r2SCAN predicts that NaLi2MoF6 (space group R3, #146) has a density of 3.53 g/cm3, a decomposition energy (negative if stable) of 17 meV per atom and a cohesive energy of 4.42 eV atom⁻¹. r2SCAN gives Na8MnO (space group P-3m1, #164) a density of 1.39 g/cm3, a decomposition energy (negative if stable) of 76 meV per atom, a cohesive energy of 1.82 eV atom⁻¹ and a density of states at the Fermi energy of 0.37 per eV per atom. r2SCAN gives orthorhombic perovskite CaCoO3 a density of 4.65 g/cm3, a decomposition energy (negative if stable) of 69 meV per atom, a cohesive energy of 5.02 eV atom⁻¹ and a density of states at the Fermi energy of 0.22 per eV per atom. r2SCAN+rVV10 gives W3Mo2Se6Cl6 (space group P31m, #157) a density of 6.48 g/cm3, a decomposition energy (negative if stable) of 12 meV per atom and a cohesive energy of 4.51 eV atom⁻¹.